HSE06 hybrid DFT gives the (11-20) surface of stillwellite-type BaBAsO₅ (outermost layer 2 O, subsurface 2 O, Ba₂As₂, 2 O, B (out of BaBAs), O, 2 O, half a layer of O and 2 B, from the bulk band edges) an electron affinity of 2.3 eV. r2SCAN+U predicts that the (001) surface of Y₂MgVO₆ in P2₁/c (outermost layer 0.5 O (out of 2 O), subsurface Y₂O₂, 2 O, MgV, 2 O, Y₂O₂, 2 O and MgV, from the bulk band edges) has an electron affinity of 3.5 eV. HSE06 hybrid DFT gives the (100) surface of SrCaSn in Pnma (outermost layer Sr, subsurface Ca, from the bulk band edges) an electron affinity of 1.7 eV. r2SCAN+rVV10 gives the (111) surface of cubic BaCl₂ (outermost layer Cl, subsurface Ba, from the bulk band edges) an electron affinity of 1.6 eV. r2SCAN+rVV10 gives the (010) surface of Sr₅Ge₂P₆ in Pbam (outermost layer Sr, subsurface P, from the bulk band edges) an electron affinity of 1.8 eV. r2SCAN meta-GGA gives the (001) surface of GdMoO₄Cl in C2/m (outermost layer Cl, subsurface Gd, 2 O, O and Mo, from the bulk band edges) an electron affinity of 5.7 eV. HSE06 hybrid DFT gives the (100) surface of Ba₄Sn₃O₁₀ in Cmce (outermost layer half a layer of O, subsurface 2 O and Ba₄Sn₃O₄, from the bulk band edges) an electron affinity of 2.4 eV. r2SCAN meta-GGA predicts that the (100) surface of CdZn3S4 in P-43m (ending in half a plane of Zn over 2 S, from the bulk band edges) has an electron affinity of 3.6 eV.